ZrRuAl (100) [Cmcm, No. 63], 8.2 Å film by r2SCAN+SOC → density of states within about 0.2 eV of the Fermi level 0.570 states/eV per atom